First-principles data

compound; case; theory; result
the first transition state in the aqueous oxidation of the In-As bond of In(OH)2(H2O)-AsH2 (a cluster model of InAs) by H2O2; "2 further explicit waters, etchant at 1 mol/L, multistep oxidation; at this point: In-O forms and H transfer"; ωB97M-V/SMD//B3LYP-D4; "In(central)–As(leaving) Wiberg index 1; intrinsic atomic orbital (IAO) charge on the In center 1.29 e; IAO charge on the leaving As -0.10 e; Wiberg bond index of the forming In–O bond 0.17"
TS2 (In(OH)2(H2O)-AsH2 + HF, In–As cleavage, InAs cluster model, aq.); "4 further explicit waters, etchant at 1 mol/L, a path on which the metal first binds the new group; at this point: 3 H transfers"; ωB97M-V/SMD//B3LYP-D4; "In(central)–As(leaving) Wiberg index 0.73; intrinsic atomic orbital (IAO) charge on the In center 1.41 e; IAO charge on the leaving As 0.04 e"